DFT results

Within r²SCAN on r²SCAN+rVV10 geometries, a surface Pt atom (bonded to 9 Pt, and to Xe of the adsorbate; level with the adsorbate-free surface's top heavy atom) beside reacted XeF2 (split into Xe (on Pt) and 2 × F (on Pt)) on bare Pt(111) (coverage 0.94 per nm²) (remark: other products may be lower) is found to have an atoms-in-molecules (AIM) charge on Pt in the ground state of -0.01 e and a final-state Bader charge of Pt, including the core-hole charge of 0.04 e.
Within RPBE on r²SCAN geometries, a nickel interstitial defect (Ni(i)) in RuSi (space group Pm-3m, no. 221) (remark: not checked against measurements) is found to have an E_sol(Ni) vs. bulk Ni of 5.26 eV.